DFT results

paratellurite (tellurium(IV) oxide), point defect V_O, defect formation energy minimized over growth conditions by r2SCAN with HSE06 band edges (remark: further charges may be stable) => formation energy (EF = Eg/2) 1.09 eV
Heusler Ni2MnGe (space group Fm-3m), (111) surface, ending in half a plane of Mn over Ni by DFT-r2SCAN => vacuum work function 3.82 eV
Zn₂K₃F₇ (space group I4/mmm, #139), point defect S_F, crystallographic site 4e, x/a = 0, y/b = 0, z/c = 0.31 by DFT-HSE06 => (+/2+) CTL above the VBM 0.13 eV, (+/2+) CTL below the CBM 6.50 eV, (0/+) CTL above the VBM 1.97 eV, (0/+) CTL below the CBM 4.66 eV, (−/0) CTL above the VBM 3.31 eV, (−/0) CTL below the CBM 3.31 eV
ordered Cd₀.₇₅Zn₀.₂₅Se (space group P4̄3m, #215), point defect Li_Cd by r2SCAN+rVV10 with HSE06 band edges (remark: further charges may be stable) => number of singly occupied orbitals in the 0 charge state 1, number of singly occupied orbitals in the -1 charge state 0.00
CoPdMnAl (space group Fm3̄m, #225), chemically disordered alloy by DFT-r2SCAN => average volume per atom 13.1 Å^3/atom
Zn2GeSiP4 (space group I-4), P vacancy by DD-RSH-CAM => (0/+) CTL above the VBM 0.74 eV, (0/+) CTL below the CBM 1.21 eV, (−/0) CTL above the VBM 1.17 eV, (−/0) CTL below the CBM 0.78 eV
Nb₂CaO₄ (space group Pbcm, #57), point defect Hᵢ by r2SCAN with HSE06 band edges => (−/+) CTL above the VBM 0.67 eV, (−/+) CTL below the CBM 1.41 eV
ZnSnSbAs (space group I4̄2d, #122), chemically disordered alloy by DFT-HSE06 => calculated energy band gap 0.44 eV
GaSiO₃ (space group P3̄1m, #162), point defect V_O⁰, O-rich conditions by DFT-r2SCAN => unrelaxed formation energy E_f 6.47 eV, ΔM_tot 0.0 μ_B
Sr₂CoB₂O₆(112̄) surface (space group C2/m, #12), outermost layer O, subsurface O and Sr, from the bulk band edges by DFT-HSE06 => IP 5.64 eV
Al₂Co₃Si(103) surface (space group P4/mmm, #123), outermost layer Al2Co3Si, subsurface Al2Co3Si by DFT-r2SCAN => Al surface-atom displacement along the outward normal, referenced to the slab center 0.06 Å, Si surface-atom displacement along the outward normal, referenced to the slab center -0.05 Å
ordered Mg₀.₇₅Hg₀.₂₅Se (space group P4̄3m, #215), point defect V_Mg, defect formation energy minimized over growth conditions by r2SCAN+rVV10 with HSE06 band edges => charge-state +4 formation energy (EF at the VB maximum) 1.04 eV, charge-state +3 formation energy (EF at the VB maximum) 0.87 eV, charge-state +2 formation energy (EF at the VB maximum) 1.03 eV, charge-state +1 formation energy (EF at the VB maximum) 1.90 eV, charge-state 0 formation energy (EF at the VB maximum) 2.27 eV, charge-state -1 formation energy (EF at the VB maximum) 3.07 eV
baddeleyite-type hafnium(IV) oxide, Si_Hf-V_Hf by DFT-HSE06 (remark: the host may rearrange around Si_Hf–v_Hf(0); Si_Hf–v_Hf can rearrange into a lower defect; shallow levels aren't counted) => max. stable charge state 0 e
Cu₂LuSi₂ (space group I4/mmm, #139) by DFT-r2SCAN => average volume per atom 15.0 Å^3/atom
β-trisilicon tetranitride by DFT-r2SCAN => calculated energy band gap 4.99 eV [expt.: Si3N4 (amorphous): band gap = 5.0 eV (approximate value)]
In₅IrSr(101) surface (space group P4/mmm, #123), outermost layer half a plane of Sr, subsurface In by DFT-r2SCAN => Sr surface-atom displacement along the outward normal, referenced to the slab center 0.00 Å
chromium dichloride(010) surface (space group Pnnm, #58), outermost layer Cl, subsurface Cr by r2SCAN+U => calculated surface band gap 1.90 eV
L12 MnNi3 (space group Pm-3m), Mn and Ni on each other's sites, charge: 0 by DFT-r2SCAN => swap energy ΔE_swap for two nearby atoms 1.05 eV
Ni3GeS4 (space group C2), (100) surface, ending in NiGe over S, from the bulk band edges by DFT-HSE06 => EA 4.08 eV
disilicon dinitride oxide (space group Cmc2₁, #36), Al_Si-C_N by PBE0 => binding energy of the complex for (Al_Si-C_N)⁰ formed from Al_Si⁰ + C_N⁰ (energy cost of separating the pair) 0.10 eV, binding energy of the complex for (Al_Si-C_N)⁻ formed from Al_Si⁻ + C_N⁰ (energy cost of separating the pair) -0.35 eV, binding energy of the complex for (Al_Si-C_N)²⁻ formed from Al_Si⁻ + C_N⁻ (energy cost of separating the pair) -1.49 eV
ordered W₀.₂₅Mo₀.₇₅SeS(0001) surface (space group P3m1, #156), outermost layer S, subsurface Mo, S and Se and, on the other side, outermost layer S, subsurface W, S and Se by r2SCAN+rVV10 => mean surface energy γ 0.19 J m-2, E_cleav 23.9 meV/Å², mean surface stress (fxx + fyy)/2 (tension positive) 0.0 N/m
SrLi₂GeS₄ (space group I4̄2m, #121), point defect V_Ge by r2SCAN with HSE06 band edges (remark: further charges may be stable) => (0/2+) CTL above the VBM 1.55 eV, (0/2+) CTL below the CBM 1.69 eV, (2−/0) CTL above the VBM 1.56 eV, (2−/0) CTL below the CBM 1.69 eV, (4−/2−) CTL above the VBM 2.89 eV, (4−/2−) CTL below the CBM 0.36 eV
Rh4In3Ga (space group P4/mmm), (001) surface, ending in half a plane of In over Rh and, on the other side, ending in half a plane of In over Rh and Ga by DFT-r2SCAN => mean surface energy γ 1.59 J m-2, mean surface stress (fxx + fyy)/2 (tension positive) 0.7 N/m
RbMnF₄·H₂O(101) surface (space group C2/c, #15), outermost layer Rb, subsurface FH by r2SCAN+U => surface energy γ 0.30 J m-2